| Compound | Symmetry | Method | Result |
|---|---|---|---|
| Mg4Zn2In5 | P2/m | DFT-r2SCAN | Vzz(Zn) 3.81 ×10²¹ V/m²; EFG asymmetry parameter η at the Zn site 0.77; magnitude of CQ(Zn) 11.2 MHz; highest Zn NQR frequency 3.08 MHz |
| LaY12In3 | P4/mmm | DFT-r2SCAN | Vzz(La) 5.30 ×10²¹ V/m²; EFG asymmetry parameter η at the La site 0.00; magnitude of CQ(La) 26.4 MHz; highest La NQR frequency 5.65 MHz |
| C26H20FeN10O4S2 | P-1 | r2SCAN+rVV10 | Vzz(Fe) 22.0 ×10²¹ V/m²; EFG asymmetry parameter η at the Fe site 0.38; Vzz(S) 20.2 ×10²¹ V/m²; EFG asymmetry parameter η at the S site 0.03; magnitude of CQ(S) 34.0 MHz; highest S NQR frequency 17.0 MHz |
| Pt3RhTe8 | C2/m | r2SCAN+rVV10 | Vzz(Rh) 3.81 ×10²¹ V/m²; EFG asymmetry parameter η at the Rh site 0.19 |
| RaAcAgS3 | C2/m | r2SCAN+rVV10 | Vzz(Ag) -4.70 ×10²¹ V/m²; EFG asymmetry parameter η at the Ag site 0.76; Vzz(Ra) -10.7 ×10²¹ V/m²; EFG asymmetry parameter η at the Ra site 0.68; Vzz(Ac) 7.66 ×10²¹ V/m²; EFG asymmetry parameter η at the Ac site 0.65 |
| LaCo2Al5 | Immm | DFT-r2SCAN | Vzz(La) 13.7 ×10²¹ V/m²; EFG asymmetry parameter η at the La site 0.14; magnitude of CQ(La) 68.1 MHz; highest La NQR frequency 14.6 MHz; Vzz(Co) -1.15 ×10²¹ V/m²; EFG asymmetry parameter η at the Co site 0.41 |
| Rh2SiBi | Pmc2_1 | DFT-r2SCAN | Vzz(Si) 5.85 ×10²¹ V/m²; EFG asymmetry parameter η at the Si site 0.37; Vzz(Bi) 22.8 ×10²¹ V/m²; EFG asymmetry parameter η at the Bi site 0.66; magnitude of CQ(Bi) 232 MHz; highest Bi NQR frequency 37.3 MHz |
| C16H13BrO4 | P-1 | r2SCAN+rVV10 | Vzz(Br) 74.0 ×10²¹ V/m²; EFG asymmetry parameter η at the Br site 0.12; magnitude of CQ(Br) 552 MHz; highest Br NQR frequency 277 MHz |
| RuRh6Ga | P4/mmm | DFT-r2SCAN | Vzz(Ru) -0.49 ×10²¹ V/m²; EFG asymmetry parameter η at the Ru site 0.00; magnitude of CQ(Ru) 5.47 MHz; highest Ru NQR frequency 1.64 MHz; Vzz(Ga) 0.15 ×10²¹ V/m²; EFG asymmetry parameter η at the Ga site 0.00 |
| CrPd2Si3 | Pmc2_1 | DFT-r2SCAN | Vzz(Cr) -2.90 ×10²¹ V/m²; EFG asymmetry parameter η at the Cr site 0.31; magnitude of CQ(Cr) 10.5 MHz; highest Cr NQR frequency 5.34 MHz |
| Nb2FeB2 | P4/mbm | DFT-r2SCAN | Vzz(Nb) -2.53 ×10²¹ V/m²; EFG asymmetry parameter η at the Nb site 0.96; magnitude of CQ(Nb) 19.6 MHz; highest Nb NQR frequency 3.01 MHz; Vzz(Fe) -0.64 ×10²¹ V/m²; EFG asymmetry parameter η at the Fe site 0.00 |
| Sr2Ga2Sn3 | C2/m | DFT-r2SCAN | Vzz(Sr) 2.55 ×10²¹ V/m²; EFG asymmetry parameter η at the Sr site 0.71; magnitude of CQ(Sr) 18.8 MHz; highest Sr NQR frequency 3.00 MHz; Vzz(Ga) 4.51 ×10²¹ V/m²; EFG asymmetry parameter η at the Ga site 0.06 |
| SrPb2Br6·5H2O | C2/c | DFT-r2SCAN | Vzz(Sr) 2.93 ×10²¹ V/m²; EFG asymmetry parameter η at the Sr site 0.58; magnitude of CQ(Sr) 21.6 MHz; highest Sr NQR frequency 3.50 MHz; Vzz(Pb) 5.73 ×10²¹ V/m²; EFG asymmetry parameter η at the Pb site 0.50 |
| VNCl4 | P-1 | r2SCAN+U+rVV10 | Vzz(V) -10.3 ×10²¹ V/m²; EFG asymmetry parameter η at the V site 0.15; magnitude of CQ(V) 12.9 MHz; highest V NQR frequency 2.77 MHz; Vzz(N) 4.66 ×10²¹ V/m²; EFG asymmetry parameter η at the N site 0.17 |
| Ti6NiSn2 | P-62m | DFT-r2SCAN | Vzz(Ni) 6.27 ×10²¹ V/m²; EFG asymmetry parameter η at the Ni site 0.04; magnitude of CQ(Ni) 24.6 MHz; highest Ni NQR frequency 12.3 MHz; Vzz(Sn) 17.6 ×10²¹ V/m²; EFG asymmetry parameter η at the Sn site 0.03 |
| LiYbBi | Pnma | r2SCAN+rVV10 | Vzz(Li) 0.03 ×10²¹ V/m²; Vzz(Bi) 11.5 ×10²¹ V/m²; EFG asymmetry parameter η at the Bi site 0.35; magnitude of CQ(Bi) 118 MHz; highest Bi NQR frequency 19.4 MHz |